We ran DFT (PBEsol) on Ba2InSbSe5 (space group Cmc21) (+1.5% uniaxial strain along [001]) and found that its total energy per atom referenced to zero strain is 0.670 meV atom⁻¹ and its stress along the uniaxial loading direction (positive for tension) is 0.513 GPa.

When SiGe (space group P-3m1) (-3% uniaxial strain along [0001]) is calculated with GFN1-xTB (tight binding), the total energy per atom referenced to zero strain is 8.564 meV atom⁻¹ and the stress along the uniaxial loading direction (positive for tension) is -3.933 GPa.